First-principles data

1. cubic SrTiO₃(100) contacted by cubic LuS(100): r2SCAN+rVV10 with HSE06 band edges (remark: this method failed a lab check: a barrier's change between two metals on one substrate) n-type Schottky barrier 0.03 eV, p-type Schottky barrier 3.30 eV
2. GaAs/Ge₁₋ₓSnₓ (x = 0.0625) heterojunction, pseudomorphic on GaAs(110): HSE06+SOC VBO (first layer − the second layer) -0.725 eV, calculated band gap Eg of the first layer 1.304 eV, calculated band gap Eg of the second layer 0.483 eV
3. V₃Si contact on InGaAs₂(110): DFT (r2SCAN) interface energy per unit area 0.88 J/m2
4. Pnma LaFeO3(001) on P63/m Si3N4(10-10): r2SCAN+rVV10 work of separation W_sep 2.69 J/m2, minimum interfacial distance 1.65 Å, interface dipole -2.54 eV